Calculated properties

## trigonal La3Pt9AlB2 (space group P-3m1, trigonal), Lu on the La site (LuLa) (6-fold site), 1 out of 6
r2SCAN meta-GGA results
remark: doubtful: the cell, or its vacuum, may be too small for this result
average distance from the dopant site to its 6 nearest neighbors: 2.986 Å

## hexagonal CoNb3S6 (space group P6322, hexagonal), Zr on the Nb site (ZrNb) (site 1 of 2), 1 out of 12
r2SCAN meta-GGA results
average distance from the dopant site to its 6 nearest neighbors: 2.546 Å
relative change in volume per atom: 0.985 %

## tetragonal MgTa2O6 (space group P42/mnm, tetragonal), Au on the Ta site (AuTa), 1 out of 8
DFT (PBEsol) results
remark: doubtful
average distance from the dopant site to its 6 nearest neighbors: 2.000 Å

## rhombohedral LaBiAl2O6 (space group R3, rhombohedral), Ti on the Bi site (TiBi), 1 out of 4
r2SCAN meta-GGA results
remark: doubtful: the run may have ended in a false, metastable or unconverged electronic or spin state
average distance from the dopant site to its 6 nearest neighbors: 2.173 Å

## cubic La3CoSn (space group Pm-3m, cubic), Cu on the Co site (CuCo), 1 out of 8
DFT (PBEsol) results
average distance from the dopant site to its 6 nearest neighbors: 2.783 Å
relative change in volume per atom: 1.745 %

## ZrNbSn2S8 (space group Pm), Ga substituting for Sn (site 2 of 2), 1 in 8
r2SCAN+D3(BJ) results
remark: doubtful: a label or description may not fit the structure that was computed
average distance from the dopant site to its 6 nearest neighbors: 2.838 Å

## monoclinic Pb5SSe2Te2 (space group Cm, monoclinic), Na on the Pb site (NaPb) (next to 2 S, 1 Se and 3 Te), 1 out of 15
r2SCAN meta-GGA results
remark: doubtful: the cells may differ in a second way, such as a distortion that only some of them made, so their differences needn't come from the stated change
average distance from the dopant site to its 6 nearest neighbors: 3.142 Å
relative change in volume per atom: -2.577 %

## rhombohedral InAlTe3 (space group R3m, rhombohedral), Sn on the Al site (SnAl), 1 out of 7
r2SCAN+rVV10 results
remark: doubtful: the cells may differ in a second way, such as a distortion that only some of them made, so their differences needn't come from the stated change
average distance from the dopant site to its 6 nearest neighbors: 3.060 Å

## rhombohedral TlCoB2O6 (space group R-3, rhombohedral), Mn on the Co site (MnCo), 1 out of 4
r2SCAN meta-GGA results
average distance from the dopant site to its 6 nearest neighbors: 1.909 Å

## hexagonal NbSe2 (space group P63/mmc, hexagonal), Na on the Nb site (NaNb) (site 2 of 2), 1 out of 12
rev-vdW-DF2 results
average distance from the dopant site to its 6 nearest neighbors: 3.043 Å
relative change in volume per atom: 4.882 %

## tetragonal SrCu2O2 (space group I41/amd, tetragonal), Ti on the Sr site (TiSr), 1 out of 6
r2SCAN meta-GGA results
average distance from the dopant site to its 6 nearest neighbors: 2.021 Å
relative change in volume per atom: -1.692 %

## orthorhombic Ag3PSe4 (space group Pmn21, orthorhombic), Sb on the Ag site (SbAg) (site 1 of 2), 1 out of 12
r2SCAN meta-GGA results
average distance from the dopant site to its 6 nearest neighbors: 2.970 Å
relative change in volume per atom: 2.509 %

## TiMo7N8 (space group P-6m2), Sb substituting for Mo (site 3 of 4), 14.3% Sb
r2SCAN meta-GGA results
average distance from the dopant site to its 6 nearest neighbors: 2.669 Å
relative change in volume per atom: 7.603 %

## KAg2AlF6 (space group R-3), Pb substituting for Al, 1 in 4
r2SCAN meta-GGA results
average distance from the dopant site to its 6 nearest neighbors: 2.420 Å

## cubic Ca3PBr3 (space group Pm-3m, cubic), Cu on the Ca site (CuCa), dopant: Cu, 4.76%
r2SCAN meta-GGA results
remark: doubtful: the result may have an error that comes from the set-up or the analysis
average distance from the dopant site to its 6 nearest neighbors: 2.857 Å

## monoclinic Ba3MoO6 (space group P21/c, monoclinic), Cs on the Ba site (CsBa) (6-fold site), 1 out of 12
HSE06 hybrid DFT results
average distance from the dopant site to its 6 nearest neighbors: 2.962 Å
relative change in volume per atom: 0.667 %

## LaTlI, Sr substituting for La in a sheet, 1 in 8
r2SCAN meta-GGA results
remark: doubtful: a reported test of magnetic order or of stability may not show what is said of it
average distance from the dopant site to its 6 nearest neighbors: 3.339 Å

## monoclinic KSnF3 (space group P21/m, monoclinic), Sr on the K site (SrK), 1 out of 6
r2SCAN meta-GGA results
average distance from the dopant site to its 6 nearest neighbors: 2.455 Å
relative change in volume per atom: -5.433 %

## cubic Rb2VMnF6 (space group Fm-3m, cubic), Zr on the vanadium site (Zr_V), 1 out of 4
r2SCAN meta-GGA results
remark: doubtful: two programs disagree under PBEsol
average distance from the dopant site to its 6 nearest neighbors: 2.185 Å

## rhombohedral SrBi2ZrO6 (space group R3, rhombohedral), Ge on the Bi site (GeBi) (site 2 of 2), 1 out of 8
HSE06 hybrid DFT results
remark: doubtful: the result may have an error that comes from the set-up or the analysis
average distance from the dopant site to its 6 nearest neighbors: 2.492 Å

## beta-As2Te3 (space group R-3m), Zr substituting for Te (6-fold site), 1 in 21
r2SCAN+D3(BJ) results
average distance from the dopant site to its 6 nearest neighbors: 2.890 Å
relative change in volume per atom: 0.428 %

## RuCo2AlC (space group P4/mmm), Ge substituting for C, 25% Ge
DFT (PBEsol) results
average distance from the dopant site to its 6 nearest neighbors: 2.401 Å
relative change in volume per atom: 3.353 %

## rhombohedral In2Sb2S3Te3 (space group R3m, rhombohedral), Zn on the In site (ZnIn) (next to 6 S), dopant: Zn, 25%
r2SCAN+D3(BJ) results
average distance from the dopant site to its 6 nearest neighbors: 2.927 Å
relative change in volume per atom: -1.635 %

## monoclinic Ca3V2O8 (space group C2/m, monoclinic), Fe on the Ca site (Fe_Ca) (site 1 of 2), 1 out of 12
HSE06 hybrid DFT results
remark: doubtful: the cell's symmetry or starting geometry may have kept it from a lower structure
average distance from the dopant site to its 6 nearest neighbors: 2.221 Å

## MgO2 (space group Pa-3), Hf substituting for Mg, 1 in 8
r2SCAN meta-GGA results
average distance from the dopant site to its 6 nearest neighbors: 2.136 Å
relative change in volume per atom: 3.362 %

## Zr4P3S (space group R-3m), Nb substituting for Zr (next to 6 P), 1 in 16
r2SCAN meta-GGA results
average distance from the dopant site to its 6 nearest neighbors: 2.607 Å

## B1 ScS, F on the S site (FS), 1 out of 16
r2SCAN meta-GGA results
remark: doubtful: a label or description may not fit the structure that was computed
average distance from the dopant site to its 6 nearest neighbors: 2.577 Å